DFT results

| Crystal | Symmetry | Method | Calculated band gap with spin-orbit coupling [eV] |
|---|---|---|---|
| HgYb | Pm-3m, no. 221 | r2SCAN | 0.00 |
| ordered WTe1.5Se0.5 | Pm, no. 6 | r²SCAN+rVV10 | 0.00 |
| IrAg6F12 | R-3, no. 148 | r2SCAN | 0.00 |
| HfGeTe | P4/nmm | r²SCAN+rVV10 | 0.00 |